Calculated properties

When carbon substituting for germanium (next to 4 Ge, 2 Mo, 1 Si and 3 W) in WMo2Ge4Si2 (Fmm2, #42) (x_C = 25%) is calculated with hybrid DFT (HSE06), the density of states within about 0.4 eV of the Fermi level is 0.283 states/eV per atom.
We ran DFT (PBEsol) on Nb substituting for Ta (next to 5 Ru and 3 Ta) in Ta2Ru (P-3m1) (1 in 24) and found that its density of states within about 0.4 eV of the Fermi level is 0.525 states/eV per atom.
We ran SG4 on boron substituting for nitrogen in Zr6CN (P-31c, #163) (1-in-4 replacement) and found that its density of states within about 0.4 eV of the Fermi level is 0.959 states/eV per atom.
We ran r2SCAN+SOC on WRu4Al3 (I4/mmm, #139) and found that its density of states within about 0.4 eV of the Fermi level is 0.344 states/eV per atom.
We ran TASK on Zr5Te4 (I4/m, #87) and found that its density of states within about 0.4 eV of the Fermi level is 0.583 states/eV per atom.
We ran DFT (r2SCAN) on a neutral zirconium-on-antimony antisite defect in Zr10AlSnSb4 (C2, #5) (32-atom simulation cell) and found that its density of states within about 0.4 eV of the Fermi level is 0.731 states/eV per atom.
When a neutral strontium-on-calcium antisite defect in SrCaAuSi3 (Fmmm, #69) (24-atom simulation cell) is calculated with rev-vdW-DF2, the density of states within about 0.4 eV of the Fermi level is 0.214 states/eV per atom.
When HfZr2Co3 (P-3m1, #164) is calculated with hybrid DFT (HSE06), the density of states within about 0.4 eV of the Fermi level is 0.372 states/eV per atom and the spin polarisation near the Fermi level is 50.49 %.
When TiIr2Cu (P4/mmm, #123) is calculated with r2SCAN+rVV10, the density of states within about 0.4 eV of the Fermi level is 0.705 states/eV per atom.
When sulfur substituting for iodine in Cs2TaI6 (Fm-3m, #225) (1-in-24 replacement) is calculated with DFT (r2SCAN), the density of states within about 0.4 eV of the Fermi level is 0.665 states/eV per atom.
We ran optB88-vdW on a neutral copper vacancy defect (next to 3 Ca and 6 In) in CaCuIn (P31m, #157) (27-atom simulation cell) and found that its density of states within about 0.4 eV of the Fermi level is 0.574 states/eV per atom.
We ran r2SCAN-L on tungsten substituting for titanium in MAX-phase Ti2GaC (1-in-16 replacement) and found that its density of states within about 0.4 eV of the Fermi level is 0.380 states/eV per atom.
When TiPtCoCu (P2_1/m, #11) is calculated with hybrid DFT (HSE06), the density of states within about 0.4 eV of the Fermi level is 0.293 states/eV per atom.
When boron substituting for carbon (next to 3 Ti and 3 V) in Ti4VAl2C3 (R-3m, #166) (1-in-12 replacement) is calculated with DFT (PBEsol), the density of states within about 0.4 eV of the Fermi level is 0.389 states/eV per atom.
We ran optB88-vdW on magnesium substituting for niobium in A15 Nb3Te (1-in-24 replacement) and found that its density of states within about 0.4 eV of the Fermi level is 0.590 states/eV per atom.
When Hf4ZnInN2 (P-6m2) is calculated with DFT (r2SCAN), the density of states within about 0.4 eV of the Fermi level is 0.304 states/eV per atom.
When hafnium substituting for calcium in CaMgSb (I4/mmm, #139) (1-in-18 replacement) is calculated with r2SCAN+SOC, the density of states within about 0.4 eV of the Fermi level is 0.212 states/eV per atom.
When FeCo5Al6 (Cmmm, #65) is calculated with hybrid DFT (HSE06), the density of states within about 0.4 eV of the Fermi level is 0.142 states/eV per atom.
When a neutral nitrogen vacancy defect (site 1 of 2) in Sc2Hf3NbN6 (C2/m, #12) (36-atom simulation cell) is calculated with hybrid DFT (HSE06), the density of states within about 0.4 eV of the Fermi level is 0.197 states/eV per atom.
We ran DFT (LDA) on Ni substituting for Co in TiCoSi (P-62m) (1 in 9) and found that its density of states within about 0.4 eV of the Fermi level is 0.746 states/eV per atom.
We ran vdW-DF3-opt2 on arsenic substituting for nitrogen in Ba4N2F (R-3m, #166) (1-in-8 replacement) and found that its density of states within about 0.4 eV of the Fermi level is 0.302 states/eV per atom.
We ran DFT (PBEsol) on Zr substituting for Hf (site 5 of 5) in Hf5Ti2C3N4 (R3m) (20% Zr) and found that its density of states within about 0.4 eV of the Fermi level is 0.274 states/eV per atom.
We ran MS0 on Hf2Ru (I4/mmm) and found that its density of states within about 0.4 eV of the Fermi level is 0.934 states/eV per atom.
When a neutral tin-on-gold antisite defect in AuCu4Sn3 (Pmm2, #25) (32-atom simulation cell) is calculated with r2SCAN+SOC, the density of states within about 0.4 eV of the Fermi level is 0.335 states/eV per atom.
When titanium substituting for platinum in L12 Pt3Al (x_Ti = 4.17%) is calculated with DFT (PBEsol), the density of states within about 0.4 eV of the Fermi level is 0.454 states/eV per atom.
When Mg substituting for Si in Cr3Si (Pm-3n) (1 in 8) is calculated with DFT (r2SCAN), the density of states within about 0.4 eV of the Fermi level is 0.646 states/eV per atom.
When YPtAl (Pnma, #62) is calculated with DFT (PBEsol), the density of states within about 0.4 eV of the Fermi level is 0.548 states/eV per atom.
When indium substituting for zinc in CaCu8Zn4 (C2/m, #12) (1-in-8 replacement) is calculated with HSE12, the density of states within about 0.4 eV of the Fermi level is 0.270 states/eV per atom.
We ran optB88-vdW on platinum substituting for palladium in LuPd2Si2 (I4/mmm, #139) (1-in-10 replacement) and found that its density of states within about 0.4 eV of the Fermi level is 0.475 states/eV per atom.
We ran DFT (PBEsol) on Ti2Ni3 (Cmcm, #63) and found that its density of states within about 0.4 eV of the Fermi level is 0.801 states/eV per atom, its shear modulus (Hill average) is 56.77 GPa, its Young's modulus (Hill average) is 154.3 GPa and its Poisson's ratio (Hill average) is 0.359.
When tantalum substituting for manganese in τ-manganese aluminum (P4/mmm, #123) (1-in-16 replacement) is calculated with hybrid DFT (HSE06), the density of states within about 0.4 eV of the Fermi level is 0.384 states/eV per atom, the spin polarisation near the Fermi level is -33.57 % and the largest spin moment on one atom is 4.135 μB.
We ran DFT (r2SCAN) on a neutral palladium-on-iron antisite defect in Fe12PtPd3 (Im-3m, #229) (32-atom simulation cell) and found that its density of states within about 0.4 eV of the Fermi level is 0.840 states/eV per atom, its spin polarisation near the Fermi level is -71.15 %, its net spin moment of the cell is 71.53 μB and its largest spin moment on one atom is 3.118 μB.